Calculated properties

formula	space group	system	method	remark	result
amorphous SiO2 surface carrying 4.1 × 10¹⁴ OH/cm²	-	loss peak (mostly the O-H stretch of hydrogen-bonded OH bonded to Si) in the infrared difference spectrum (after less before, reacting groups only, field normal to the surface, 20 cm-1 line width) of the step O-SiHCl2* + H2O → O-SiHCl(OH)* + HCl (earlier: SiHCl3 binds at O-H and loses Cl as HCl), A_cell = 1.5 nm²	r2SCAN+rVV10	such values missed their lab check in r2SCAN+rVV10; one small patch, and a learned potential made the glass; the product may have lower forms	harmonic frequency 3554 cm⁻¹
TiB2	P6/mmm	Ru migration by the vacancy mechanism, on Ti's site, paired with a vacancy of Ti	RPBE on r2SCAN geometries	the same calculation in r2SCAN missed its lab check; may not be converged with the cell's size	activation energy for diffusion with a frozen-in vacancy concentration 4.75 eV
gallium(III) antimonide (GaSb)	-	Sn_Ga defect, 1×10²⁰ cm⁻³ of defects in the +1 charge state, neglecting phonon-carrier scattering	PBEsol (partly with r2SCAN force constants) + T-matrix and Boltzmann transport	the same calculation in r2SCAN missed its lab check on dopants that give free carriers; the host's gap nearly or wholly closes in this functional	lattice thermal conductivity at room temperature with defect scattering from the mass difference only 25.2 W m⁻¹ K⁻¹
the Σ3 (771)/(113)[1-10] asymmetric tilt grain boundary in fcc Cu	-	-	RPBE	the same calculation in r2SCAN missed its lab check	grain boundary energy 0.339 J m⁻²
gas-phase reaction La(dmap)3 → La(dmap)2 + dmap	-	dmap: 1-dimethylamino-2-propoxo	a collision-limit estimate on ωB97M(2)//PBE0-D3(BJ)	not checked against measurements; the functionals disagree widely	log10 of an upper bound on the high-pressure rate constant in s⁻¹ at 200 °C -36.4; log10 of an upper bound on the high-pressure rate constant in s⁻¹ at 300 °C -26.4; log10 of an upper bound on the high-pressure rate constant in s⁻¹ at 400 °C -19.3
a-SiO2 of ordinary density, built by bond switching, containing one interstitial Ca atom	-	E_F − E_VBM = E_g/2	PBEsol on r2SCAN geometries	not checked against measurements; the glass is a bond-switching model	energetically favored charge state 2 e
reaction MoOCl3(g) + 8/3 SiH(CH3)3(g) → Mo(s) + 7/3 SiCl(CH3)3(g) + 1/3 SiCl2(g) + CO(g) + 17/6 H2(g)	-	-	r2SCAN+rVV10//rev-vdW-DF2	this method missed its lab check, putting depositions too far uphill	electronic contribution to the reaction energy 0.82 eV; thermodynamic driving force as ΔG of reaction at 200 °C, each gas at 1 bar -0.98 eV; thermodynamic driving force as ΔG of reaction at 300 °C, each gas at 1 bar -1.28 eV; thermodynamic driving force as ΔG of reaction at 400 °C, each gas at 1 bar -1.58 eV
2H-MoS2 (P63/mmc) with P on 1% of the S sites (3.7×10²⁰ cm⁻³)	-	bulk layered crystal, periodic array of neutral dopants, at the undoped r2SCAN+rVV10 lattice, no spin-orbit coupling	r2SCAN on r2SCAN+rVV10 geometries	not checked against measurements	energy of the conduction valley at K relative to the band edge (undoped host) 0.064 eV; change on doping in the energy of the conduction valley at K relative to the band edge -0.002 eV
hydroxylated (-111) surface of monoclinic HfO2 with 2.3 terminal and 2.3 bridging OH groups per nm²	-	surface Hf atom (bonded to 6 O, and to Cl of the adsorbate; 1.6 Å below the adsorbate-free surface's top heavy atom) beside intact adsorbed MoO2Cl2, surface coverage 0.76 nm⁻²	r2SCAN ΔSCF on r2SCAN+rVV10 geometries	its lab check passed, but had no case like this; less sure for a transition metal in a compound	ΔE_B(Hf 4f7/2) relative to the substrate line 0.18 eV; initial-state contribution to the Hf 4f7/2 core-level shift relative to the substrate peak 0.11 eV; Hf 4f7/2 final-state shift vs. the substrate line 0.07 eV
short-circuited Ru(0001)/Hf0.5Zr0.5O2(111)/Ru(0001) capacitor with a polar Pca2_1 film	-	6 cation planes thick, ordered alloy, hcp Ru strained to fit the film, abrupt single-domain model, polarization counted from cubic fluorite, polarized from bottom to top, with one O vacancy just under cation plane 3 from the bottom (by its place in the cubic fluorite), on a site that is fourfold in the bulk, one per 45 Å², neutral cell	RPBE on r2SCAN+rVV10 geometries	not checked against measurements	uncorrected E_vac relative to O2 at 0 K 5.51 eV
surface reaction SiF3I_ads → SiF2I_ads + F_ads on NiSi(111), Ni/Si termination	-	-	rev-vdW-DF2	not checked against measurements	reaction energy E_rxn, non-interacting separate adsorbates -1.28 eV
gas-phase ion-pair formation e⁻ + ZrCpBr3 → ZrCpBr2⁺ + Br⁻ + e⁻	-	-	PBE0-D3(BJ)//ωB97X-D3(BJ)	not checked against measurements	thermodynamic threshold (T = 0 K) 7.58 eV